Compound, Space group, Theory, Remark, Result
Ag2Hg7P8Br6, C2/m, DFT (r2SCAN), -, modulus of elasticity in shear 16.6 GPa; modulus of elasticity 45.1 GPa; Poisson's ratio 0.35; density 6.82 g/cm³; bulk modulus (K) 50.8 GPa; elastic anisotropy (universal index) 1.4
La4SrAs5, Immm, r2SCAN+rVV10, -, g(EF) 0.62 per eV per atom
SrSc3B4O12, R32, DFT (r2SCAN), "metallic, and in good metals electrons carry most of the heat", Pugh ratio (K/G) 2.91; longitudinal sound velocity 7.76 km s⁻¹; transverse sound velocity 3.77 km s⁻¹; average sound speed v_avg 4.23 km s⁻¹; ΘD 561 K; minimum lattice thermal conductivity κ_min 1.7 W/(m K)
BiAuPd5, P4/mmm, DFT (r2SCAN), -, Vzz(Bi) -27.3 ×10²¹ V/m²; EFG asymmetry parameter η at the Bi site 0.00; magnitude of CQ(Bi) 279 MHz; highest zero-field quadrupole resonance frequency of the Bi nuclei 46.5 MHz
AlZn2Au6, C2/m, DFT (r2SCAN), -, modulus of elasticity in shear 27.6 GPa; modulus of elasticity 77.2 GPa; Poisson's ratio 0.40; density 15 g/cm³; bulk modulus (K) 127 GPa; elastic anisotropy (universal index) 1.4
Au2Sb, Cmcm, DFT (r2SCAN), -, width of the hyperbolic region 0.00 eV; mean imaginary part of the interband dielectric function from 800 to 2500 nm 65
MnCeCsO3, Cmcm, r2SCAN+U, -, convex hull distance ΔE_hull 66 meV per atom; density 5.11 g/cm³
Zn4ZrLa3, P4/mmm, DFT (r2SCAN), -, net magnetic moment μ 0.00 μ_B/atom
Ba2Ir3CuSn4, P-4m2, DFT (r2SCAN), -, width of the hyperbolic region 0.00 eV; mean imaginary part of the interband dielectric function from 800 to 2500 nm 36
Ag3Ni2Y2, Cmmm, DFT (r2SCAN), -, ε1 at 633 nm -4.2; ε2 at 633 nm 18
Ni2Th2Te, C2/m, DFT (r2SCAN), -, "plasma frequency 1.36 eV; root-mean-square Fermi velocity 2.36 ×10⁵ m/s; figure of merit ρ0λ 68.0 ×10⁻¹⁶ Ω m²; lowest Drude plasma frequency 1.21 eV; ωp,max 1.55 eV; figure of merit ρλ along the optimal transport axis 58.6 ×10⁻¹⁶ Ω m²"
Al6Ga2Cu, Immm, DFT (r2SCAN), -, ε1 at 633 nm 27; ε2 at 633 nm 35
Sc2C3N6, R-3c, GW (G0W0 from r2SCAN), -, computed Eg^dir 5.65 eV; quasi-particle pole strength at the valence band top 0.76; Z(CBM) 0.77
Zn5Ni6Ge, Cmmm, DFT (r2SCAN), -, Ni–Ge nearest-neighbor distance 2.42 Å; Ni–Zn nearest-neighbor distance 2.43 Å
Ir4TaMg3, P4/mmm, DFT (r2SCAN), -, formation energy from the elements -0.62 eV atom⁻¹
Pd3Rh3Hf2, Pmmm, DFT (r2SCAN), -, Hf–Rh nearest-neighbor distance 2.75 Å; nearest-neighbour Pd–Pd distance 2.77 Å; Rh–Pd nearest-neighbor distance 2.77 Å